1. Al3CuNi2 (space group Imma): LDA (remark: doubtful: it includes the strain energy of another functional's geometry) mixing energy relative to AlCu and AlNi in the P6/mmm structure -10.71 meV per atom